Calculated properties

Calculations on a metal with a share of the trapped electrons at interstitial H (charge -1; with two electrons trapped on metals) in melt-quenched amorphous InGaZnO₄ (quench rate 270 K/ps) with r2SCAN ΔSCF (remark: not checked against measurements; a learned potential made the glass; most sites may ionize in a larger cell; some sites include a lasting rearrangement of the glass; most sites are probably less stable than at charge +1) yield a scatter (1σ) of the core-level Zn 2p binding-energy shift (over 7 sites where that is Zn) of 0.38 eV.

Calculations on a V_O defect in the Ti₃AlC(001)–m-HfO₂(001)–Ti₃AlC(001) sandwich (7.4 Å from the electrode's outer plane at interface 1, in the monoclinic HfO2, at a site bonded to 3 Hf, 7.5×10¹³ per cm²) with LAK (remark: one site in one model) yield a charge state at the electrode's Fermi level of 0.00 e and a number of Bader electrons that the electrode gains from the defect of 0.01.

Calculations on the Fe_{Si} defect in zinc-blende SiC (in its lowest form at each charge) with HSE (remark: the spin is unsure; not checked against measurements) yield a transition level above the valence band top at a hydrostatic volume change of -1.5% (+1/0) of 0.658 eV, a transition level above the valence band top at a hydrostatic volume change of +1.5% (+1/0) of 0.528 eV, a transition level above the valence band top at -2% biaxial strain in the (001) plane in the most favourable orientation (+1/0) of 0.567 eV, a transition level above the valence band top at +2% biaxial strain in the (001) plane in the most favourable orientation (+1/0) of 0.209 eV and a transition level above the valence band top at +1% strain under uniaxial stress along [110] in the most favourable orientation (+1/0) of 0.494 eV.

With LDA, we obtain for wurtzite Al₀.₆₇Sc₀.₃₃N with Be on 18.8% of the cation sites and compensating vacancies on 6.25% of the N sites (stress-free, one quasi-random Al23Sc16Be9N45 cell) a static permittivity perpendicular to c (at fixed strain) of 10.28 and a static permittivity along c (at fixed strain) of 16.94.